First-principles data

Compound; Space group; System; Method; Result; observed
PtAu2Zn; P4mm, No. 99; at the lattice parameters of NiAu2Zn; GGA-PBEsol; c-axis resistivity–mean free path product 9.351 10⁻¹⁶ Ω m²; -
Ta2AlC MAX phase; -; biaxially strained by -2.4% in the (10-10) plane; HSE06; calculated band-gap energy 0.00 eV; unstrained Ta2AlC (211 MAX phase, P63/mmc): band gap 0 eV (a metal, no gap)
Pb2Hg3Te5; I-4m2; -; GGA-PBEsol; formation energy -0.09 eV atom⁻¹; -
β-cadmium diphosphide; -; -; LDA; formation energy -0.11 eV atom⁻¹; -